First-principles data

| Crystal | Symmetry | Functional | D(E) averaged from about 0.2 eV below to about 0.2 eV above E$_F$ [states/eV per atom] | Electron spin polarization in an energy window around E$_F$ [%] | Maximum local spin moment [μ_B] |
|---|---|---|---|---|---|
| rhombohedral ferric telluride (Fe$_2$Te$_3$) | R$\bar{3}$ | AM05 | 0.974 | -16.43 | 2.191 |